When chromium substituting for titanium (site 1 of 2) in NbTi2HfN4 in No. 99 (1 in 8) is calculated with HSE12s, the largest single-site spin moment (m_max) is 2.462 μ_B.